Calculated properties

* MgBe2N2 in P-3m1, (10-11) surface, 13.6 Å film: HISS calculated band gap Eg 4.12 eV
* Y8Ge5Sn in I-4, #82, Sb on the Ge site (site 1 of 2), 1 of 10 replaced: MACE-MPA-0 (machine-learned potential) substitutional energy -0.44 eV
* InAl2N3 in R3, #146: r²SCAN a 5.623 angstrom, unit cell dimension c 15.80 angstrom
* CrN (chromium mononitride) in P6_3/mmc, #194, (11-20) facet, 4.0 Å thick film: PBEsol E_vac − EF 4.38 eV
* ZrPdAg in I4mm, #107: PET-OMAD-S (machine-learned potential) volume per atom 17.5 Å3/atom
* PbCdZn6Se8 in P-42m, #111, neutral Se vacancy (4-fold site), 32-atom supercell, referenced to the pure elements: r2SCAN+SOC (remark: doubtful: it includes the strain energy of another functional's geometry) ΔEf 3.11 eV
* AgZn7Ga4 in P-3m1, #164, neutral Ag vacancy, cell size N_atoms = 48: N12 DOS near EF (about ±0.4 eV) 0.318 states/eV per atom
* Ba3Au3In6Si2Ge in Fmm2, #42: r²SCAN crystal density 7.910 g cm⁻³, mean NN distance 2.828 angstrom, a 6.622 angstrom, b lattice parameter 19.86 angstrom, unit cell dimension c 11.62 angstrom, nearest-neighbor distance averaged over Ge atoms 2.569 angstrom
* BaY4In5 in P4/mmm, #123, (101) facet, 11.1 Å thick film: PBEsol surface energy per unit area 1.12 J/m^2
* BeCd3TeSe3 in R3m, #160: PBEsol formation energy -0.51 eV/atom
* CdInAsS in R3m, #160, Zn on the Cd site, 1 of 7 replaced: PBEsol calculated energy of the lowest unoccupied state relative to the highest occupied state 0.041 eV
* FeIr2Rh in Pmm2, #25, neutral Ir vacancy (next to 2 Fe, 6 Ir and 4 Rh), cell size N_atoms = 32: PBEsol (remark: not the ground state) mean radial displacement of the defect's first coordination shell (positive outward) -0.030 angstrom, maximum host-atom displacement 0.057 angstrom
* ScGeSbTe4 in Cm, Sn substituting for Ge (site 1 of 2), 12.5% Sn: EV93 (remark: doubtful: the cells may differ in a second way, such as a distortion that only some of them made, so their differences needn't come from the stated change) calculated maximum bandgap in the neighbourhood of the Fermi energy 0.341 eV, calculated energy of the lowest unoccupied state relative to the highest occupied state 0.341 eV
* SrGaSiH in P3m1, #156, Al on the Ga site, 1 of 9 replaced: r²SCAN a 4.172 angstrom, unit cell dimension c 4.987 angstrom, change in cell volume per atom 0.213 %
* VTaC2 in P4mm, #99, neutral Ta on the vanadium site (site 3 of 3), cell size N_atoms = 48: HSE06 DOS near EF (about ±0.4 eV) 0.325 states/eV per atom
* Ta2WV3C6 in C2/m, #12: PBEsol+DMFT highest long-lived on-site d-electron moment in the paramagnetic (PM) phase 0.181 Bohr magnetons, maximum short-time (τ = 0) d-shell moment 1.764 Bohr magnetons
* TaMo2 in P-3m1: r²SCAN a 4.517 angstrom, unit cell dimension c 5.538 angstrom
* IrZn2Ge, film with its surfaces parallel to the (0001) planes, approximately 8 Å thick, indexed in the unit cell of the ordered structure: LDA E_vac − EF 4.19 eV
* NiZnAl4 in I4_1/amd, #141: r²SCAN a 5.800 angstrom, unit cell dimension c 11.41 angstrom, crystal density 4.013 g cm⁻³, mean NN distance 2.459 angstrom, closest atom–atom distance 2.439 angstrom
* Co8N in Fm-3m, #225: HSE06 (remark: doubtful: it includes the strain energy of another functional's geometry) formation energy 0.05 eV/atom
* Fr2AgGaF6 in Fm-3m, Cd substituting for Ga, 1 in 4: HSE06 calculated maximum bandgap in the neighbourhood of the Fermi energy 3.684 eV, calculated energy of the lowest unoccupied state relative to the highest occupied state 0.000 eV, total spin moment per cell 1 Bohr magnetons, largest atomic spin magnetic moment 0.211 Bohr magnetons
* ScInAl2N4 in P3m1, #156, (11-20) facet, 5.0 Å thick film: HSEsol ionisation energy 5.26 eV
* ZnCd3Hg4Te8 in Cm: PBEsol crystal density 6.848 g cm⁻³, mean NN distance 2.771 angstrom, a 30.98 angstrom, b lattice parameter 4.561 angstrom, unit cell dimension c 7.901 angstrom, lattice angle β of the conventional cell 104.8 deg
* Y3SbO7 in Cmcm, #63, Bi on the Sb site, 1 of 4 replaced: HSE06 calculated maximum bandgap in the neighbourhood of the Fermi energy 3.639 eV, calculated energy of the lowest unoccupied state relative to the highest occupied state 3.639 eV
* HfFeRhAl in F-43m, #216, (110) facet, 4.3 Å thick film: HSE06 calculated band gap Eg 0.00 eV
* TiMoN2 in P63/mmc: rSCAN DOS near EF (about ±0.4 eV) 0.416 states/eV per atom
* ZrTi5C6 in C2/m, #12, P on the C site (site 1 of 2), 1 of 18 replaced: WC (remark: doubtful: it includes the strain energy of another functional's geometry) substitutional energy 0.69 eV
* Rb4Au2SbBi in Amm2, #38, neutral Sb on the Bi site, cell size N_atoms = 32: r²SCAN mean radial displacement of the defect's first coordination shell (positive outward) -0.063 angstrom, maximum host-atom displacement 0.065 angstrom
* YbCuAs2 in P4/nmm: r2SCAN+SOC DOS near EF (about ±0.2 eV) 1.867 states/eV per atom
* TaPd in P4/nmm: PET-OMat-S (machine-learned potential) volume per atom 16.7 Å3/atom
* Ti3Sb in I4/mcm, (101) surface, 7.0 Å film: r2SCAN+SOC (remark: doubtful: it includes the strain energy of another functional's geometry) surface energy per unit area 1.60 J/m^2
* Ti3Ge in Pm-3n, #223: r2SCAN+SOC DOS near EF (about ±0.4 eV) 1.333 states/eV per atom